{"compound": "Al1 O4 W1", "space_group": "C2/m", "method": "r²SCAN", "computed VBM–CBM gap [eV]": 0.00}
{"compound": "Se4 Sn3 Te2", "space_group": "P3m1", "system": "cell parameters taken from Mo₃Se₄Te₂", "method": "r2SCAN+D3(BJ)", "computed VBM–CBM gap [eV]": 0.00}